First-principles data

| compound | space group | method | result |
|---|---|---|---|
| CaNH | R3m | PBEsol | least principal strain coefficient in a field along the polar axis 1.0 pC/N; largest coupling of a shear thickness vibration 18.8 %; largest transverse coefficient e31,f of a clamped film 2.01 C/m²; largest harvesting figure e31,f²/ε 17.3 GPa |
| LiSCN | Pmn2_1, #31 | r2SCAN | least principal strain coefficient in a field along the polar axis -5.7 pC/N; largest piezoelectric shear coefficient 11.4 pC/N; largest coupling of a shear thickness vibration 1.8 % |